Simulation summary

Compound  Space group  Case  Theory  Result
Ta₂O₅  No. 12  -  r2SCAN+rVV10  magnetization M 0.00 Bohr magnetons per atom
LaNiP  No. 187  -  r2SCAN+rVV10  E_f -1.26 eV/atom
In₂PSBr  No. 156  -  r2SCAN+rVV10  density 4.46 g/cm³; decomposition energy ΔEd (compound minus competing phases) 66 meV atom⁻¹; crystal binding energy relative to isolated atoms 3.28 eV/atom
RbSbCl₆  No. 15  -  r2SCAN+rVV10  density 3.19 g/cm³; decomposition energy ΔEd (compound minus competing phases) -85 meV atom⁻¹; crystal binding energy relative to isolated atoms 2.80 eV/atom
TlAuCl₄  No. 15  gap: HSE06, wavelength: 589, thickness: 500  r2SCAN+rVV10  theoretical EP at the smallest direct gap 0.00 eV
HgZn₂  No. 65  -  r2SCAN  density 10.60 g/cm³; decomposition energy ΔEd (compound minus competing phases) 148 meV atom⁻¹; crystal binding energy relative to isolated atoms 0.98 eV/atom; total DOS at the Fermi energy 0.30 per eV per atom
IrSbP  No. 14  -  r2SCAN  density 10.23 g/cm³; decomposition energy ΔEd (compound minus competing phases) -11 meV atom⁻¹; crystal binding energy relative to isolated atoms 4.98 eV/atom
Zr₃Si₂  No. 127  -  r2SCAN  flat-surface solar absorptance 47 %; LSPR quality factor −ε′/ε″ (λ = 633 nm) 0.00; reflectance at 633 nm 51 %; variation of reflectance R with polarisation at 633 nm 2 points; second-largest principal plasma energy ħω_p as a fraction of the largest 0.88